Q: What does r²SCAN give for the aluminum-chromium pair (Al_{Si}–Cr_{i}) in diamond cubic Si (spin magnetic moments of 4 and 5 μB in charge states +1 and 0, respectively) (remark: from an extrapolated curve; such barriers missed their lab check, and real ones can be far lower)?
A: The classical electron capture barrier at charge +1 from the configuration coordinate diagram is 1.85 eV and the classical barrier for hole capture at charge state 0 (configuration-coordinate diagram) is 0.06 eV.

Q: What does DD-r2SCAN give for a platinum substitutional on aluminum (Pt_{Al}) in wurtzite AlN (spin magnetic moments of 2 and 3 μB in charge states +1 and 0, respectively) (remark: from an extrapolated curve; such barriers missed their lab check, and real ones can be far lower)?
A: The classical barrier for hole capture at charge state 0 (configuration-coordinate diagram) is 0.66 eV.

Task: estimate the r²SCAN result for the aluminum-vacancy pair (Al_{Si}–V_{Si}) in 4H-CSi in P63mc, #186 (first defect on the hexagonal (h) and second on the cubic (k) Si site, net magnetic moment 3 μB when the charge is -2 and 2 μB when it is -3) (remark: the spin is unsure; the pair isn't bound at some charges; such barriers missed their lab check, and real ones can be far lower).
Answer: classical electron capture barrier at charge -2 from the configuration coordinate diagram 0.00 eV and nonradiative electron capture barrier in the Marcus approximation, charge state -2 before capture 0.00 eV

Q: What does HSE give for the titanium-nitrogen pair (Ti_{Hf}–N_{i}) in monoclinic HfO2 in P21/c, #14 (spin magnetic moments of 1 and 0 μB in charge states 0 and -1, respectively) (remark: one charge is never the lowest (negative U); the host also self-traps holes; such barriers missed their lab check, and real ones can be far lower)?
A: The classical barrier for hole capture at charge state -1 (configuration-coordinate diagram) is 0.27 eV and the non-radiative hole-capture barrier by Marcus theory, starting from charge state -1 is 0.18 eV.

Q: What does r²SCAN give for Ca on Ga's site next to Cd on Ga's site in wurtzite GaN in P63mc (net spin 1 μB at charge -1 and 0 μB at charge -2, in a metastable form at charge -2) (remark: the pair isn't bound at some charges; such barriers missed their lab check, and real ones can be far lower)?
A: The classical electron capture barrier at charge -1 from the configuration coordinate diagram is 0.52 eV, the nonradiative electron capture barrier in the Marcus approximation, charge state -1 before capture is 0.73 eV and the non-radiative hole-capture barrier by Marcus theory, starting from charge state -2 is 0.20 eV.

Q: What does HSE give for a carbon substitutional on oxygen (C_{O}) in monoclinic O2Zr (O site, CN = 3 (Zr), d_avg = 2.09 Å, M = 0 μB (q = +4), 1 μB (q = +3)) (remark: it has rearranged away from the named sites; the host also self-traps holes; such barriers missed their lab check, and real ones can be far lower)?
A: The classical barrier for hole capture at charge state +3 (configuration-coordinate diagram) is 0.38 eV and the non-radiative hole-capture barrier by Marcus theory, starting from charge state +3 is 0.37 eV.

Task: estimate the DD-r2SCAN result for an arsenic substitutional on zinc (As_{Zn}) in wurtzite OZn (spin magnetic moments of 0 and 1 μB in charge states +3 and +2, respectively) (remark: one charge is never the lowest (negative U); such barriers missed their lab check, and real ones can be far lower).
Answer: classical barrier for hole capture at charge state +2 (configuration-coordinate diagram) 0.11 eV

Task: estimate the HSE result for an aluminum substitutional on titanium (Al_{Ti}) in rutile (O2Ti) (spin magnetic moments of 2 and 1 μB in charge states +1 and 0, respectively) (remark: the carrier changes its orbital on the way; depends on the cell's size; the host also self-traps holes; from an extrapolated curve; such barriers missed their lab check, and real ones can be far lower).
Answer: classical barrier for hole capture at charge state 0 (configuration-coordinate diagram) 0.18 eV and non-radiative hole-capture barrier by Marcus theory, starting from charge state 0 0.18 eV